{"formula": "AlBr2I", "sg": "P-1, no. 2", "xc": "HSE06+D3", "remark": "without LO-TO splitting", "maximum zone-center phonon frequency (no LO-TO splitting) [cm^-1]": 457}
{"formula": "Ni", "sg": "Pm-3n", "xc": "HSE12", "remark": "doubtful: the result may have an error that comes from the set-up or the analysis; without LO-TO splitting", "maximum zone-center phonon frequency (no LO-TO splitting) [cm^-1]": 397}